a 4-atom Re cluster on monolayer MoTe2, lowest form found, unreacted with the surface by PBEsol (remark: the same calculation in r2SCAN+rVV10 missed its lab check; rests on an intact structure that is metastable against reacting with the surface) -> energy per atom relative to the bulk metal 3.77 eV, binding energy per atom against free atoms (positive if bound) 5.02 eV, energy to split into adsorbed clusters of 2 and 2 atoms 5.55 eV
otherwise Br-covered Si(001)-2×1, reaction BH3(g) → BH2* + H* (dissociative adsorption) at the two atoms of one dimer (bare Si and bare Si), 2.36 nm² cell by rev-vdW-DF2//r2SCAN+rVV10 (remark: r2SCAN+rVV10 missed its lab check on barriers; a higher saddle may lie on the way; the saddle covers only a later part of the step; the saddle covers only part of the step) -> reverse barrier 0.07 eV
4H-SiC (space group P63mc), O on C's site next to S on C's site, in its lowest form at each charge by r2SCAN (remark: its two charges lie on unlike sites or axes; not checked against measurements) -> transition level above valence band (+1/0) 2.53 eV, pressure coefficient of the transition level's height above the valence band (+1/0) 19 meV/GPa, pressure coefficient of the transition level's depth below the conduction band (+1/0) -17 meV/GPa
H_i close to the Si(001)–HfSiO4 boundary, 0.1 Å into the amorphous HfSiO4 from interface 2, the lower (001) face of Si against HfSiO4, bonded to 2 Si at charge +1, bonded to 1 Si at charge -1, Fermi level at the VBM of Si, against H2 molecules by r2SCAN (remark: one site in one model; not checked against measurements) -> formation energy (charge +1) 0.42 eV, formation energy (charge 0) 0.91 eV, formation energy (charge -1) 1.37 eV
bare rutile GeO2(110), ordered monolayer of the phosphonic acid C8H19O3P (R-PO(OH)2 → RPO3H* + H*, R = octyl, H* on a surface anion), 2.8 molecules per nm², 1 per cell by optB88-vdW on rev-vdW-DF2 geometries (remark: not checked against measurements; sensitive to the slab's thickness) -> reaction energy per molecule (from the uncoated surface and the gas, negative if favourable) -3.90 eV
wurtzite GaN (space group P63mc), interstitial Au, charge 0, spin 1/2, about C1 symmetry, nucleus: Ga with 4 N at 1.93 to 1.96 Å, 3.46 Å from the atom with the most spin by HSE06 (remark: the isotropic part lacks core polarization) -> principal ⁶⁹Ga hyperfine value (smallest in size) 87.5 MHz, principal ⁶⁹Ga hyperfine value (middle in size) 87.7 MHz, principal ⁶⁹Ga hyperfine value (largest in size) 101 MHz
substitutionally Sc-doped Σ5 (210)[001] symmetric tilt GB in fcc Cu, one Sc atom per 0.14 nm² of boundary, pulled along its normal at 0 K with the lateral lattice held, 30-site bicrystal 3.6 Å across at its narrowest with boundaries 12 Å apart, strain counted from the clean bicrystal's length, tension positive by r2SCAN (remark: a rearranged structure's, as it has already given way in part) -> normal stress (at 24% strain) 12.5 GPa, normal stress (at 27% strain) 11.1 GPa
substitutional fluorine impurity (F_O) in an amorphous oxide of Ga and Zn in the atomic ratio 1:1, at an O site originally bonded to Ga at 1.86 Å, Ga at 1.87 Å, Zn at 1.93 Å by HSE06 (remark: a learned potential made the glass; not checked against measurements; one site in one model; includes a lasting rearrangement of the glass) -> transition level below conduction band (+1/-1) -0.06 eV
beta-gallia, complex of substitutional magnesium on the gallium site and substitutional indium on the gallium site (MgGa–InGa), charge 0, spin 1/2, on the Ga site with 6 O at a mean 2.00 Å and the Ga site with 6 O at a mean 2.00 Å, about C1 symmetry, nucleus: In with 6 O at 2.08 to 2.20 Å, part of the defect, 4.8 Å from the atom with the most spin by HSE06 (remark: the isotropic part lacks core polarization) -> principal ¹¹⁵In hyperfine value (smallest in size) -5.66 MHz, principal ¹¹⁵In hyperfine value (middle in size) -6.80 MHz, principal ¹¹⁵In hyperfine value (largest in size) -6.91 MHz
TiI4 adsorbed on Al-terminated γ-TiAl(110) precovered with 6.6 C2H5 per nm², 1.37 nm² cell by optB88-vdW//rev-vdW-DF2 (remark: the same calculation in rev-vdW-DF2 missed its lab check on clean surfaces; the surface itself rearranges; the program warned about an electronic state; may include a further rebuilding of the surface) -> adsorption energy (negative if bound) -0.87 eV
parallel bilayer of CdI2-type ZnCl2 on PtS2 sliding from AbC AbC to AbC BcA stacking, sites lettered from the bottom, anions in capitals, strained to a common lattice by optB86b-vdW (remark: not checked against measurements) -> lattice constant 3.542 Å, change in the electrostatic potential step (vacuum above minus below) -66.2 mV, switchable 2D polarization (half the magnitude of the change in the vertical dipole per area) 0.293 pC/m, peak interlayer shear stress (out of AbC AbC stacking) 312 MPa
CH3(ad) → CH2(ad) + H(ad) on IrAl(110) (Al/Ir-terminated) with CH3 precoverage 7.8 nm⁻², 1.02 nm² cell by rev-vdW-DF2 (remark: not checked against measurements) -> reaction energy (each species adsorbed separately) -0.28 eV
β-Si3N4(0001) with surface densities of 6.0 nm⁻² for NH2 and 6.0 nm⁻² for NH, band of the skeletal bend at CH bonded to two C (mixed with the C-C stretch of CH bonded to two C; the highest in wavenumber of 3 such; 2 modes per cell) at the reacting site after the step N-H* + SiPh(OMe)3 → N-SiPh(OMe)2* + MeOH, 1.5 nm² cell by PBEsol (remark: such values missed their lab check in r2SCAN+rVV10; the product may have lower forms) -> harmonic wavenumber (intensity-weighted mean) 1012 cm-1
initially bare α-MoO3(010), after adsorbing 10.8 HCl per nm², 1.29 nm² cell by r2SCAN+rVV10 (remark: a rebuilt layer, which a real surface needn't reach; the slab may be too thin) -> mean Bader charge before the modification (surface O bonded to 1 H of the added atoms) -1.13 e, mean Bader charge after the modification (surface O bonded to 1 H of the added atoms) -1.20 e, mean length of the intact back bonds to Mo before the modification (surface O bonded to 1 H of the added atoms) 1.939 Å, mean length of the intact back bonds to Mo after the modification (surface O bonded to 1 H of the added atoms) 1.942 Å
non-crystalline InGaZnO4, O atom (bonded to 2 In and 1 Ga; 3.34 Å from the defect) at an O vacancy with one H 3.4 Å away (charge -1; as H on metal; the missing O was bonded to 3 In and 1 Ga; the metals nearest to the vacant site are Ga at 1.5 Å, Zn at 1.9 Å, Ga at 2.2 Å, Zn at 3.2 Å and Ga at 3.3 Å) by r2SCAN (remark: such values missed their lab check; a learned potential made the glass; metals trap two of the electrons, and in HSE06 such forms are almost never as stable as charge +1) -> quadrupole coupling C_Q of ¹⁷O 5.37 MHz, field-gradient asymmetry η 0.52
N dangling-bond site backed by two Si with F added, close to the Si3N4/polar-GaN interfaces, 1.8 Å into the amorphous Si3N4 from interface 2, the N face, (000-1), of GaN against Si3N4 by HSE06 (remark: one site in one model; a metastable level; a lower structure may be missing; a nearby site is lower; a lower state of another sort isn't counted; the carrier is trapped on other atoms nearby; this method missed its lab check) -> transition level above valence band of GaN (+1/0) 1.04 eV